Calculated properties

Within r2SCAN+rVV10, SiH3(NMe2) adsorbed on Mo(110), with half a layer of O in threefold hollows (2×1) (coverage 0.89 per nm², intact) (remark: at best metastable, as a reacted form is lower in r2SCAN+rVV10) is found to have a shortest H-Mo bond length between adsorbate and surface of 1.89 angstrom, a largest adsorption-induced change in Si-H bond length of 0.133 angstrom and a largest adsorption-induced change in Si-N bond length of -0.026 angstrom.